Relaxed structures from a DFT study of an S vacancy near the interface of amorphous SiO2 on monolayer MoS2

They can include metastable forms and reference structures, such as a clean host or a free molecule. Learned potentials proposed many of the starting structures, and made any amorphous part.

A periodic cell (H16Mo32O172S63Si82, charge -1, net moment 1 μB), relaxed in HSE06+D3(BJ):
365
Lattice="12.6898 10.9897 0 -12.6898 10.9897 0 0 0 22.2049" pbc="T T T"
S -0.835 2.825 1.448
S 2.334 2.852 1.397
S 0.722 5.619 1.424
S 3.917 5.591 1.435
S -8.769 11.056 1.413
S -7.168 13.834 1.427
S -5.606 5.575 1.508
S -2.437 5.587 1.49
S -7.188 8.321 1.491
S -4.017 8.341 1.498
S -0.861 8.339 1.502
S 2.332 8.339 1.526
S 5.508 8.338 1.496
S 8.688 8.347 1.51
S -11.961 11.1 1.457
S -5.603 11.08 1.48
S -2.431 11.079 1.501
S 0.736 11.084 1.513
S 3.911 11.085 1.508
S 7.089 11.082 1.51
S 10.265 11.078 1.504
S -4.005 13.829 1.49
S -0.841 13.831 1.51
S 2.326 13.832 1.514
S 5.507 13.826 1.513
S 8.681 13.82 1.502
S -5.591 16.575 1.49
S -2.413 16.581 1.515
S 0.745 16.578 1.514
S 3.912 16.564 1.511
S -0.848 19.328 1.515
S 2.333 19.31 1.522
Mo 2.279 4.665 2.914
Mo -8.795 12.888 2.896
Mo 0.797 1.96 2.951
Mo -4.008 4.663 3.035
Mo -0.828 4.667 2.987
Mo -5.597 7.417 3.03
Mo -2.437 7.416 3.033
Mo 0.73 7.406 3.024
Mo 3.913 7.397 3.014
Mo 7.097 7.415 3.027
Mo -10.361 10.197 2.996
Mo -7.204 10.175 3.005
Mo -4.029 10.164 3.029
Mo -0.851 10.161 3.045
Mo 2.325 10.171 3.048
Mo 5.498 10.166 3.042
Mo 8.675 10.165 3.045
Mo -5.613 12.915 3.005
Mo -2.436 12.911 3.04
Mo 0.742 12.912 3.05
Mo 3.917 12.914 3.045
Mo 7.098 12.912 3.048
Mo 10.283 12.914 3.027
Mo -7.205 15.646 2.99
Mo -4.012 15.656 3.032
Mo -0.841 15.664 3.048
Mo 5.5 15.656 3.048
Mo 0.738 18.411 3.049
Mo 3.919 18.4 3.038
Mo -0.83 21.173 3.036
Mo 2.329 15.661 3.055
Mo -2.427 18.414 3.051
S -0.746 2.86 4.513
S 0.758 5.522 4.537
S 3.856 5.507 4.505
S -2.408 5.57 4.549
S -7.187 8.347 4.545
S 5.498 8.304 4.549
S -11.89 11.168 4.535
S -8.818 11.157 4.514
S -7.276 13.811 4.501
S -5.624 16.558 4.548
S -5.592 5.587 4.572
S -4.023 8.334 4.57
S -0.846 8.315 4.575
S 2.329 8.311 4.561
S 8.667 8.33 4.579
S -5.628 11.093 4.55
S -2.453 11.071 4.562
S 0.736 11.077 4.588
S 3.911 11.088 4.575
S 7.088 11.079 4.583
S 10.267 11.086 4.561
S -4.039 13.823 4.566
S -0.848 13.835 4.567
S 2.33 13.825 4.588
S 5.508 13.825 4.585
S 8.704 13.826 4.577
S -2.438 16.574 4.578
S 0.739 16.583 4.592
S 3.918 16.579 4.587
S -0.835 19.344 4.586
S 2.333 19.358 4.557
H 4.899 8.975 6.631
H -7.771 9.071 6.583
O -1.335 1.328 7.067
H -0.965 6.597 7.073
O -1.55 12.366 7.098
H -0.924 17.633 7.133
O -8.046 9.72 7.238
O 4.607 9.633 7.269
H 10.645 11.71 7.277
H -1.902 11.545 7.443
O -1.687 3.94 7.668
H -2.448 8.323 7.719
O 9.657 9.118 7.727
O -1.715 14.95 7.688
H -2.481 19.312 7.693
O -1.624 6.612 7.772
O -2.985 9.128 7.775
O -1.633 17.624 7.781
O 0.698 2.761 7.925
O 0.631 13.715 7.917
Si -0.926 2.557 8.014
O -5.488 9.842 8.018
O 7.172 9.85 8.004
Si -0.999 13.546 8.036
Si -7.036 10.104 8.421
Si 5.626 10.098 8.418
Si -1.832 5.239 8.628
Si -1.845 16.254 8.64
Si -4.268 9.066 8.749
Si 8.399 9.082 8.731
O -7.339 11.639 8.822
O 5.296 11.644 8.752
O -9.55 13.116 8.908
O 3.093 13.115 8.878
O -4.656 7.547 9.137
Si 1.582 2.321 9.219
O -3.324 5.296 9.237
O 8.008 7.575 9.161
Si 1.537 13.306 9.204
O -3.336 16.323 9.25
O -6.032 5.376 9.499
Si 4.553 12.827 9.533
O -7.161 14.136 9.49
O 5.48 14.135 9.459
O -6.047 16.397 9.527
O -1.273 2.207 9.579
Si -8.094 12.832 9.573
O -1.3 13.206 9.612
O 0.944 0.897 9.739
O -7.268 9.181 9.725
O -0.687 5.105 9.761
Si -4.621 6.093 9.8
O 5.434 9.232 9.765
O 0.913 11.885 9.75
O -0.694 16.119 9.766
Si -4.635 17.112 9.822
O -3.968 9.821 10.144
O 8.726 9.863 10.104
O 4.085 5.157 10.297
Si -7.131 15.509 10.326
Si 5.552 15.506 10.298
O 4.097 16.186 10.278
Si -0.53 1.038 10.422
O 1.319 3.436 10.385
O 1.657 6.024 10.445
O -1.51 10.736 10.426
O 11.198 10.73 10.41
Si -0.553 12.036 10.448
O 1.296 14.432 10.364
O 1.66 17.015 10.45
Si 0.586 4.844 10.707
Si 0.58 15.843 10.708
O 3.638 7.652 10.79
O 3.612 18.669 10.823
Si 4.514 8.95 11.035
Si -8.167 8.961 11.022
Si 9.699 10.704 11.036
Si 3.127 6.176 11.081
Si -3.007 10.695 11.06
O 9.138 12.233 11.14
O 4.397 12.558 11.122
Si 3.129 17.179 11.085
O -3.585 12.217 11.15
O -8.269 12.592 11.165
O -9.181 10.193 11.262
O 3.474 10.16 11.285
O -4.546 6.047 11.419
O -4.548 17.059 11.44
O 5.872 15.343 11.885
O -6.811 15.36 11.916
O -0.235 1.432 11.967
O -2.109 5.985 12.002
O -0.246 12.431 11.989
O -2.113 16.966 12.015
Si 3.747 11.5 12.145
O -3.497 3.658 12.216
Si -8.928 11.514 12.16
O -3.518 14.647 12.199
O 0.185 4.973 12.29
O -7.163 8.818 12.29
O 5.501 8.792 12.314
O 0.184 15.963 12.292
Si -3.511 5.281 12.38
Si -4.069 13.137 12.393
O 7.02 13.146 12.432
Si 8.641 13.136 12.388
Si -3.519 16.268 12.386
O 0.77 10.053 12.523
O 9.716 10.08 12.537
O -5.688 13.146 12.453
O 0.779 21.035 12.524
O -2.969 10.088 12.566
O 3.085 5.911 12.687
O -10.323 12.117 12.691
O 2.363 12.12 12.688
O 3.1 16.897 12.688
O -0.135 7.596 12.754
O -0.147 18.584 12.77
Si -0.784 6.126 12.905
Si -11.849 11.633 12.877
Si 0.838 11.637 12.887
Si -0.787 17.11 12.917
Si -6.61 14.299 13.108
Si 6.09 14.294 13.084
O 4.769 11.072 13.329
O -7.924 11.068 13.351
Si 0.716 8.752 13.474
Si -6.888 9.831 13.526
Si 5.795 9.831 13.523
O 7.306 10.359 13.529
Si 0.711 19.741 13.483
O -5.379 10.371 13.552
O 2.221 8.188 13.719
O -3.593 12.332 13.735
O 9.099 12.314 13.726
O 4.703 13.77 13.743
O 2.212 19.168 13.731
Si -3.824 10.714 13.805
Si 8.864 10.697 13.781
O -8.001 13.784 13.765
O -3.785 5.601 13.928
O -3.786 16.567 13.939
Si 2.78 6.704 14.062
Si 2.778 17.684 14.063
O 6.907 14.914 14.346
O 0.41 0.866 14.406
O 0.416 11.851 14.42
O -5.786 14.904 14.374
O -1.252 5.995 14.451
O -1.255 16.97 14.463
O 4.169 6.804 14.898
O -7.136 9.044 14.897
O 5.548 9.073 14.914
O 0.082 9.265 14.887
O 4.152 17.787 14.921
O 0.072 20.265 14.889
O 1.63 5.999 14.981
O 1.621 16.955 14.954
Si -2.75 6.056 15.076
Si -2.754 17.019 15.089
O -3.32 10.098 15.188
O 9.361 10.065 15.161
O 2.856 3.846 15.296
Si -8.586 13.85 15.28
Si 4.121 13.835 15.258
O 2.852 14.795 15.27
O -3.321 7.494 15.524
O -3.334 18.452 15.546
Si 0.316 10.719 15.57
Si 0.291 21.725 15.565
Si -7.853 7.945 15.827
Si 4.846 7.942 15.817
O -9.067 12.404 15.793
O 3.671 12.383 15.787
Si 6.814 14.681 15.946
Si -5.885 14.672 15.972
Si 1.841 15.773 16.042
Si 1.839 4.815 16.071
O -2.725 5.026 16.315
Si -3.44 8.914 16.274
Si 9.253 8.898 16.265
O -7.452 14.432 16.284
O 5.246 14.44 16.259
O -2.725 15.984 16.325
O -11.019 10.72 16.391
O 1.714 10.699 16.365
O -5.073 13.34 16.437
O 7.646 13.357 16.402
O 0.544 3.937 16.532
O -0.844 11.18 16.545
O 11.797 11.209 16.511
O 0.553 14.894 16.524
O -9 8.693 16.685
O 3.696 8.659 16.696
O -5.27 4.924 16.807
O -5.268 15.901 16.83
O -6.747 7.387 16.883
O 5.96 7.373 16.86
Si -9.994 11.817 16.975
Si 2.733 11.794 16.959
O -4.84 9.125 17.075
O 7.86 9.126 17.084
O -2.173 19.931 17.244
O -2.184 8.942 17.265
O 2.47 5.427 17.436
O 2.484 16.393 17.397
Si -3.795 4.919 17.522
Si -3.79 15.878 17.538
O -3.009 12.11 17.564
O 9.634 12.098 17.586
O 1.886 2.006 17.713
O 1.928 12.977 17.697
Si -4.273 13.052 17.826
Si 8.404 13.097 17.822
Si 0.636 3.024 17.897
Si -6.014 8.4 17.945
Si 6.689 8.369 17.933
Si -1.472 11.801 17.884
Si 11.187 11.813 17.868
Si 0.672 13.989 17.891
O -9.058 11.032 18.023
O 3.651 11.006 18.02
Si -8.834 9.431 18.12
Si 3.865 9.404 18.124
O -0.701 2.186 18.225
O -0.656 13.155 18.248
O -3.681 3.528 18.329
O -3.691 14.486 18.343
O -3.492 6.142 18.496
O -7.26 9.275 18.541
O 5.451 9.259 18.535
O -3.468 17.097 18.515
O -0.024 8.494 18.691
Si -1.537 9.078 18.735
O -0.025 19.479 18.682
Si -1.532 20.069 18.717
H 6.838 11.796 18.791
O -5.204 12.324 18.921
H -6.154 12.427 18.904
Si 2.106 5.235 19.017
O 11.274 10.678 19.029
O 7.381 12.567 18.951
Si 2.137 16.222 18.987
O 0.995 4.04 19.103
O -9.977 8.817 19.073
O 2.725 8.792 19.083
O -1.416 10.675 19.055
O 1.057 15.001 19.092
O -5.265 7.804 19.242
O 7.434 7.769 19.229
O 1.466 6.574 19.632
Si 1.297 8.179 19.591
O 1.494 17.56 19.578
Si 1.302 19.162 19.575
Si -3.8 7.225 19.657
O -2.573 8.294 19.713
H 3.979 15.138 19.657
Si -3.784 18.197 19.656
O -2.576 19.288 19.69
O 3.48 4.851 19.772
O 3.476 15.931 19.839
H 3.513 4.903 20.729
O 0.939 8.812 21.02
O 0.932 19.753 21.019
O -3.875 6.56 21.112
O -3.848 17.565 21.125
H -4.691 6.169 21.43
H -4.647 17.147 21.452
H 1.564 8.717 21.748
H 1.564 19.657 21.74

A periodic cell (H16Mo32O172S63Si82, charge -2, net moment 2 μB), relaxed in HSE06+D3(BJ):
365
Lattice="12.6898 10.9897 0 -12.6898 10.9897 0 0 0 22.2049" pbc="T T T"
S -0.733 3.039 1.404
S 2.461 3.028 1.357
S 0.847 5.788 1.412
S 4.07 5.775 1.4
S -11.812 11.235 1.399
S -8.643 11.236 1.393
S -7.022 14.023 1.396
S -5.478 5.755 1.488
S -2.305 5.772 1.478
S -7.057 8.503 1.461
S -3.888 8.52 1.472
S -0.731 8.513 1.482
S 2.464 8.51 1.497
S 5.649 8.517 1.466
S 8.828 8.528 1.474
S -5.474 11.266 1.452
S -2.298 11.256 1.476
S 0.87 11.254 1.487
S 4.047 11.257 1.48
S 7.225 11.262 1.478
S 10.398 11.259 1.462
S -3.868 14.012 1.466
S -0.704 14.002 1.481
S 2.461 13.999 1.484
S 5.638 14.001 1.484
S 8.802 14.014 1.468
S 0.884 16.744 1.476
S 4.048 16.735 1.478
S -5.444 16.755 1.466
S -2.271 16.754 1.489
S -0.712 19.489 1.469
S 2.471 19.481 1.482
Mo 0.886 2.106 2.87
Mo 2.458 4.846 2.879
Mo -8.643 13.102 2.863
Mo -2.282 2.115 2.978
Mo -3.883 4.847 3.015
Mo -0.702 4.85 2.978
Mo -8.639 7.581 3.003
Mo -5.47 7.598 3.003
Mo -2.309 7.603 3.013
Mo 0.864 7.581 2.999
Mo 4.058 7.574 2.983
Mo 7.242 7.597 2.996
Mo -3.903 10.345 2.999
Mo -0.716 10.336 3.022
Mo 2.462 10.343 3.019
Mo 5.638 10.344 3.011
Mo 8.811 10.345 3.01
Mo -10.225 10.356 2.966
Mo -7.073 10.358 2.973
Mo -5.477 13.101 2.979
Mo -2.3 13.091 3.012
Mo 0.877 13.082 3.022
Mo 4.051 13.086 3.017
Mo 7.23 13.09 3.017
Mo -7.055 15.834 2.962
Mo -3.87 15.837 3.01
Mo -0.695 15.836 3.018
Mo 2.465 15.831 3.021
Mo 5.629 15.831 3.022
Mo -2.285 18.595 3.014
Mo 0.876 18.578 3.009
Mo -0.686 21.336 2.978
S -0.615 3.014 4.483
S 0.92 5.69 4.502
S 4.011 5.684 4.486
S -5.469 5.769 4.549
S -2.278 5.759 4.531
S -7.063 8.529 4.512
S -3.901 8.519 4.543
S 2.467 8.482 4.531
S 5.64 8.483 4.518
S 8.811 8.514 4.543
S -2.327 11.248 4.53
S -11.765 11.338 4.487
S -5.501 11.276 4.52
S 4.049 11.259 4.548
S 10.425 11.269 4.501
S -8.685 11.351 4.475
S -7.139 14.007 4.483
S -3.903 14.003 4.541
S -0.709 14.008 4.542
S 8.835 14.003 4.544
S -5.479 16.745 4.522
S -2.284 16.759 4.545
S -0.691 19.524 4.543
S 2.466 19.523 4.523
S -0.711 8.494 4.553
S 0.874 11.248 4.56
S 7.227 11.257 4.551
S 2.465 13.998 4.558
S 5.64 13.999 4.558
S 0.883 16.756 4.557
S 4.048 16.753 4.556
H 10.986 12.146 6.423
H -7.727 9.135 6.53
H 4.968 9.082 6.578
H -1.658 6.494 6.736
H -1.664 17.426 6.749
H -2.148 11.943 7.037
O -1.284 12.348 7.113
O -8.064 9.662 7.263
O 4.647 9.678 7.264
O 11.039 12.348 7.362
O -1.747 4.037 7.694
O -1.695 6.681 7.684
H -2.457 8.38 7.716
O 9.668 9.069 7.71
O -3.029 9.163 7.737
O -1.761 14.963 7.696
O -1.656 17.603 7.699
H -2.445 19.281 7.733
O 0.614 2.799 7.889
O 0.676 13.837 7.93
O -5.501 9.933 8.009
O 7.209 9.902 8.004
Si -0.943 13.612 8.03
Si -1.017 2.643 8.054
Si -7.056 10.172 8.397
Si 5.663 10.163 8.405
Si -1.877 5.358 8.616
Si -1.88 16.286 8.628
Si -4.286 9.143 8.734
Si 8.43 9.115 8.723
O -7.404 11.72 8.711
O 5.319 11.713 8.726
O -9.591 13.226 8.86
O 3.128 13.214 8.9
Si 1.538 2.428 9.175
O -4.704 7.641 9.167
O 7.995 7.624 9.191
Si 1.571 13.407 9.217
O -3.352 5.392 9.287
O -3.359 16.343 9.284
O -6.069 5.472 9.53
Si -8.14 12.894 9.509
Si 4.589 12.884 9.533
O -7.184 14.185 9.475
O 5.529 14.185 9.489
O -6.071 16.448 9.531
O -1.271 13.286 9.607
O -1.258 2.375 9.66
O -0.701 5.313 9.725
O -0.71 16.213 9.744
O 0.94 1.018 9.767
Si -4.655 6.188 9.829
O -7.249 9.339 9.766
O 5.461 9.327 9.769
O 0.951 11.981 9.752
Si -4.655 17.155 9.834
O -3.95 9.911 10.116
O 8.776 9.9 10.093
O 1.296 3.587 10.304
O 4.055 5.184 10.309
Si -7.154 15.552 10.319
Si 5.544 15.561 10.319
O 4.059 16.177 10.295
O -1.481 10.808 10.421
O 11.216 10.852 10.441
Si -0.526 12.109 10.433
O 1.303 14.533 10.372
O 1.651 17.115 10.439
Si -0.53 1.169 10.456
O 1.661 6.161 10.454
Si 0.569 4.987 10.658
Si 0.567 15.942 10.685
O 3.722 7.69 10.796
O 3.69 18.685 10.762
Si -8.159 9.012 11.027
Si 4.557 9.012 11.038
Si -2.982 10.768 11.037
Si 9.707 10.784 11.024
Si 3.136 6.244 11.088
O -3.559 12.292 11.143
O 9.102 12.297 11.13
O -8.3 12.592 11.094
O 4.429 12.586 11.117
Si 3.128 17.232 11.067
O -9.225 10.192 11.309
O 3.487 10.192 11.307
O -4.582 6.141 11.45
O -4.579 17.101 11.454
O -6.822 15.399 11.907
O 5.865 15.416 11.91
O -0.218 1.547 12.006
O -2.138 6.073 12.007
O -0.228 12.501 11.981
O -2.135 17.053 12.012
Si 3.762 11.546 12.145
Si -8.937 11.55 12.136
O -3.521 3.736 12.195
O 0.166 5.068 12.246
O -3.507 14.711 12.218
O -7.167 8.853 12.305
O 5.551 8.871 12.314
O 0.17 16.062 12.27
Si -3.535 5.357 12.381
O -5.676 13.2 12.441
Si -4.055 13.197 12.389
Si 8.63 13.209 12.377
Si -3.529 16.333 12.393
O 0.775 10.121 12.524
O -2.954 10.15 12.541
O 9.721 10.164 12.532
O 7.01 13.213 12.45
O 0.764 21.127 12.532
O 3.085 5.983 12.697
O -10.306 12.182 12.697
O 2.381 12.181 12.674
O 3.088 16.983 12.677
O -0.159 7.677 12.768
O -0.166 18.678 12.764
Si -0.801 6.201 12.893
Si -11.838 11.722 12.893
Si 0.853 11.707 12.877
Si -0.802 17.201 12.902
Si -6.604 14.346 13.1
Si 6.084 14.361 13.102
O -7.897 11.139 13.313
O 4.776 11.133 13.342
Si 0.708 8.825 13.479
Si -6.877 9.894 13.511
Si 5.82 9.906 13.529
O -5.364 10.417 13.529
O 7.322 10.454 13.55
Si 0.7 19.827 13.48
O 2.209 8.254 13.728
O -3.585 12.383 13.728
O 9.116 12.404 13.717
O 2.201 19.248 13.722
Si -3.809 10.765 13.782
Si 8.884 10.786 13.779
O -7.995 13.832 13.755
O 4.696 13.835 13.758
O -3.791 5.648 13.938
O -3.789 16.637 13.947
Si 2.781 6.775 14.071
Si 2.774 17.768 14.053
O 0.444 0.946 14.431
O -1.252 6.036 14.443
O 0.444 11.929 14.413
O -5.778 14.952 14.364
O 6.899 14.975 14.368
O -1.254 17.051 14.452
O 4.17 6.886 14.906
O -7.129 9.137 14.902
O 5.578 9.136 14.914
O 0.075 9.349 14.889
O 4.155 17.875 14.902
O 0.074 20.343 14.896
O 1.639 6.064 14.994
O 1.627 17.037 14.957
Si -2.746 6.098 15.077
Si -2.75 17.102 15.085
O -3.306 10.141 15.163
O 9.385 10.156 15.161
O 2.864 3.907 15.289
Si -8.581 13.905 15.269
Si 4.113 13.901 15.271
O 2.862 14.883 15.284
O -3.307 7.538 15.531
O -3.323 18.541 15.531
Si -12.386 10.809 15.579
Si 0.303 10.806 15.566
Si -7.844 8.023 15.814
Si 4.859 8.02 15.821
O -9.068 12.462 15.786
O 3.636 12.454 15.789
Si -5.878 14.725 15.965
Si 6.812 14.735 15.967
Si 1.842 15.858 16.048
Si 1.856 4.875 16.076
O -2.724 5.067 16.316
Si -3.414 8.968 16.261
Si 9.271 8.983 16.26
O -7.445 14.486 16.27
O 5.244 14.484 16.279
O -2.714 16.075 16.325
O -11.012 10.778 16.416
O 1.677 10.78 16.403
O -5.057 13.399 16.434
O 7.649 13.415 16.421
O 0.559 4.001 16.54
O -0.881 11.287 16.505
O 11.808 11.29 16.516
O 0.552 14.975 16.517
O -8.985 8.76 16.685
O 3.712 8.758 16.687
O -5.271 4.98 16.825
O -5.261 15.962 16.814
O -6.733 7.455 16.863
O 5.967 7.455 16.874
Si -9.984 11.883 16.982
Si 2.71 11.874 16.976
O -4.811 9.188 17.071
O 7.877 9.207 17.078
O -2.149 9.009 17.241
O -2.153 20.006 17.239
O 2.496 5.481 17.44
O 2.472 16.476 17.408
Si -3.79 4.975 17.529
Si -3.788 15.961 17.53
O -3.038 12.168 17.59
O 9.645 12.165 17.6
O 1.898 2.071 17.72
O 1.916 13.065 17.713
Si -4.28 13.149 17.845
Si 8.411 13.157 17.841
Si 0.65 3.092 17.908
Si -5.992 8.456 17.928
Si 6.704 8.46 17.935
Si -1.489 11.879 17.869
Si 11.2 11.885 17.878
Si 0.653 14.074 17.887
O -9.034 11.102 18.021
O 3.641 11.092 18.03
Si -8.811 9.503 18.116
Si 3.878 9.492 18.122
O -0.69 2.259 18.236
O -0.678 13.237 18.228
O -3.679 3.59 18.346
O -3.665 14.572 18.337
O -3.474 6.207 18.487
O -7.224 9.361 18.515
O 5.468 9.363 18.523
O -3.486 17.191 18.497
O -0.002 8.561 18.69
Si -1.512 9.146 18.718
O 0 19.553 18.678
Si -1.51 20.139 18.714
H 6.859 11.842 18.821
H -5.993 12.007 18.78
Si 2.13 5.296 19.023
O -1.393 10.745 19.027
O 11.294 10.747 19.032
O -5.264 12.59 18.988
O 7.393 12.622 18.971
Si 2.124 16.294 18.999
O 1.011 4.108 19.11
O -9.943 8.881 19.074
O 2.749 8.859 19.076
O 1.024 15.089 19.09
O -5.253 7.86 19.23
O 7.446 7.875 19.24
O 1.488 6.642 19.619
Si -3.782 7.29 19.65
Si 1.322 8.245 19.591
O 1.509 17.642 19.593
Si 1.326 19.244 19.579
O -2.563 8.371 19.684
Si -3.776 18.281 19.656
O -2.556 19.359 19.68
O 3.501 4.91 19.775
H 3.875 15.115 19.762
O 3.456 15.97 19.848
H 3.521 4.873 20.734
O 0.972 8.883 21.017
O 0.961 19.86 21.009
O -3.837 6.634 21.103
O -3.817 17.635 21.113
H -4.646 6.282 21.482
H -4.61 17.256 21.5
H 1.6 8.8 21.746
H 1.601 19.805 21.73
